Calculated properties

hexagonal BaCu [P6₃/mmc], relaxed using the r2SCAN functional; HSE06 + Boltzmann transport with a constant mean free path (remark: the same calculation in r2SCAN missed its lab check; without dispersion, so weakly bound layers or chains may lie too far apart); apparent carrier concentration from the magnitude of the mean Hall coefficient at 295 K 1.73 ×10²² cm⁻³; carrier Hall mobility normalised to a mean free path of 1 nm at 295 K 1.07 cm²/Vs
Ni2Ga [P63/mmc], r2SCAN structure; r2SCAN + Boltzmann transport with a constant mean free path (remark: this method missed its lab check; the lattice has imaginary phonons at 295 K in one or more functionals; the bands' parts of the mean Hall coefficient nearly cancel, so unequal scattering could change even its sign; so anisotropic that a polycrystal's value can lie far from the mean); apparent carrier concentration from the magnitude of the mean Hall coefficient at 295 K 18.7 ×10²² cm⁻³; carrier Hall mobility normalised to a mean free path of 1 nm at 295 K 0.284 cm²/Vs